When bismuth on the selenium site (Bi_{Se}) (site 3 of 4) in Hf3TiSe4Te4 [No. 156] (site fraction 1/12) is calculated with r2SCAN+D3(BJ), the substitution energy is 2.97 eV.
When neutral indium on the gallium site (In_{Ga}) in Cu-In-Ga compound Cu2In3Ga [No. 115] (24-atom simulation cell) is calculated with r²SCAN, the mean outward displacement of first-shell atoms from the defect site is 0.064 Å and the maximum displacement of a host atom from its unrelaxed position is 0.065 Å.
We ran HSE on a neutral Pt-on-Mg antisite (site 2 of 3) in Mg5Pt6Al [Immm] (24-atom cell) and found that its DOS near E_F (about ±0.4 eV) is 0.194 states/eV per atom.
When TaAsO5 [No. 85] is calculated with OFR2 (remark: doubtful), the directional harmonic mean hole mass ⟨1/m_h*⟩⁻¹ is 2.688 mₑ.
When the (001) surface of ErVO4 [I41/a] (8.3 Å film) is calculated with GGA-PBEsol (remark: doubtful: the run may have ended in a false, metastable or unconverged electronic or spin state), the electron affinity (EA) is 6.35 eV.
When RbK2Tl3I6 (rubidium potassium thallium iodide) [No. 12] is calculated with GGA-PBEsol (remark: doubtful: it relaxed to a cell whose proportions differ from the given one's by over 8%), the mean atomic volume is 43.0 Å³ per atom.
We ran GGA-PBEsol on Ru3GeSi2 (110) [No. 123] (4.2 Å thin film) and found that its surface energy γ is 1.96 J m-2.
We ran HSE on a (001) slab of Lu2Te3 (lutetium telluride) [No. 70] (12.6 Å thin film) and found that its ionization potential (IP) is 5.47 eV.
We ran HSE on the (001) surface of CaPtGe [P21/c] (7.0 Å film) (remark: doubtful: it includes the strain energy of another functional's geometry) and found that its surface energy γ is 1.35 J m-2.
When a (110) slab of Mn-Fe-Pd-Ni compound Mn2Fe3Pd3Ni2 [No. 99] (7.6 Å thin film) is calculated with HSEsol (remark: not the ground state), the calculated VBM–CBM gap is 0.00 eV.
When the U-Pd-Sn compound UPdSn [No. 194] is calculated with PET-OMat-S (machine-learned potential), the enthalpy of formation is -0.40 eV atom⁻¹.
When GaBN2 (11-20) [No. 156] (4.3 Å thin film) is calculated with HSE, the surface energy γ is 1.06 J m-2.
We ran PBEsol+DMFT on a neutral Ga-on-Fe antisite in YFe2Ga2C [P4/mmm] (24-atom cell) and found that its max. long-lived d moment (PM state) is 0.494 Bohr magnetons and its maximum equal-time d-shell moment is 1.787 Bohr magnetons.
When a neutral O vacancy in YbBi2O4Cl [P4/mmm] (32-atom cell, from the pure elements) is calculated with TPSS (remark: doubtful: it includes the strain energy of another functional's geometry), the E_f is -0.38 eV.
We ran r2SCAN-L on MgNi6As2P2 [Amm2] and found that its DOS near E_F (about ±0.4 eV) is 0.556 states/eV per atom.
We ran optPBE-vdW on a 2D form of Ni2TeSe3 [No. 166] (1-layer) and found that its cleavage energy E_cl is 0.42 J m-2.